DFT results

At the harmonic transition-state theory on rev-vdW-DF2 level, the reaction HCOOH* → HCOO* + H* on Mo(110) precovered with 1.7 PhEt per nm² (1.75 nm² cell, PhEt: ethylbenzene) (remark: this method missed its lab check on clean surfaces' barriers; the search may have missed a lower arrangement of the layer; any barrier to entering the layer is left out) shows a log10 of the reaction probability per collision from the gas (300 °C, if the layer doesn't block it) of 0.0.

At the harmonic transition-state theory on RPBE//rev-vdW-DF2 level, the reaction Rh(acac)3* → Rh(CH3C(O)CHC(CH2)O)(acac)2* + H* on Rh(111) precovered with 0.6 acac per nm² (1.57 nm² cell, acac: acetylacetonate) (remark: any barrier to entering the layer is left out; may be too fast, as any rise to the separated fragments isn't counted) shows a log10 of the reaction probability per collision from the gas (300 °C, if the layer doesn't block it) of -29.6.

At the harmonic transition-state theory on RPBE//rev-vdW-DF2 level, H loss from H2O* to give OH* and H* on the Si-terminated (112) facet of tetragonal-phase MoSi2 already carrying 14.5 O adatoms per nm² (1.24 nm² cell) (remark: the layer has a lower arrangement that the search missed; the barrier may be too high, as the path starts above the reactants' lowest state; the surface itself rearranges; the layer rearranges into a higher form than its reference, and a lower one may exist; may include a further rebuilding of the surface; any barrier to entering the layer is left out) shows a log10 of the reaction probability per collision from the gas (300 °C, if the layer doesn't block it) of -9.3.

According to harmonic transition-state theory on r2SCAN+rVV10//rev-vdW-DF2, the reaction AlH3(N(CH3)3)* → AlH3* + N(CH3)3* on Al-terminated RuAl(100) precovered with 14.9 Al per nm² (1.07 nm² cell) (remark: the same calculation in rev-vdW-DF2 missed its lab check on clean surfaces' barriers; the barrier may be far too high, as the path may not begin at the reactant's lowest pose; the layer is metastable; only an estimate, as no saddle converged; may be too fast, as any rise to the separated fragments isn't counted) has a log10 of the reaction probability per collision from the gas (300 °C) of 0.0.

According to harmonic transition-state theory on RPBE//rev-vdW-DF2, the reaction Ru(C6H6)(chd)* → Ru(cyclo[CH2CHCHCHCHCH])(C6H6)* + H* on Ru(0001) precovered with 7.5 NH per nm² (1.59 nm² cell, chd: 1,3-cyclohexadiene) (remark: any barrier to entering the layer is left out; may be too fast, as any rise to the separated fragments isn't counted) has a log10 of the reaction probability per collision from the gas (300 °C, if the layer doesn't block it) of -19.9.

At the harmonic transition-state theory on rev-vdW-DF2 level, C2H2* → CHC* + H* on Al-terminated θ-CuAl2(001) with 13.7 O/nm² preadsorbed (1.46 nm² cell) (remark: this method missed its lab check on clean surfaces' barriers; the layer has a lower arrangement that the search missed; the surface itself rearranges; counts from the reactant's rearranged layer; may include a further rebuilding of the surface) shows a log10 of the reaction probability per collision from the gas (300 °C, if the layer doesn't block it) of -8.4.

At the harmonic transition-state theory on RPBE//rev-vdW-DF2 level, the dissociation of adsorbed SiI2(CH3)2 into adsorbed SiI(CH3)2 and I on Cu(111) shows a log10 of the reaction probability per collision from the gas (300 °C) of -13.9.

At the harmonic transition-state theory on rev-vdW-DF2 level, the dissociation of adsorbed AlBr3 into adsorbed AlBr2 and Br on W(110) (remark: this method missed its lab check on barriers) shows a log10 of the reaction probability per collision from the gas (300 °C) of 0.0.